Na4AgF4Br (Cm) / DFT-LDA (remark: doubtful: the cell and its end members may not have kept one structure) / mixing enthalpy with respect to I4/m Ag<sub>5</sub>F<sub>4</sub>Br and I4/m Na<sub>5</sub>F<sub>4</sub>Br -4.975 meV per atom
Na2Ag3F4Br (Cm) / GGA-PBEsol (remark: doubtful: the cell and its end members may not have kept one structure) / mixing enthalpy with respect to I4/m Ag<sub>5</sub>F<sub>4</sub>Br and I4/m Na<sub>5</sub>F<sub>4</sub>Br 1.801 meV per atom